DFT results

When an O vacancy near the interface of SiO2 on 4H-SiC(1-100) (1.2 Å into the amorphous SiO2 from interface 2, at a site bonded to 2 Si) is calculated with r²SCAN (remark: one site in one model; one charge is only metastable; the same calculation in HSE06 missed its lab check), the transition level above valence band of 4H-SiC (+2/+1) is -0.29 eV, the transition level above valence band of 4H-SiC (+2/0) is -0.26 eV and the transition level above valence band of 4H-SiC (+1/0) is -0.23 eV.